Calculated properties

Compound  Space group  Case  Theory  Interstitial lithium binding energy [eV]  Voltage for inserting one lithium atom [V]  Change in cell volume induced by one extra lithium atom [Å3]  Change in total magnetic moment of the cell on adding one Li atom [Bohr magnetons]
BaAg2CuTe3  C2/m, no. 12  Li_i defect  r2SCAN  0.88  0.88  13.8  0.00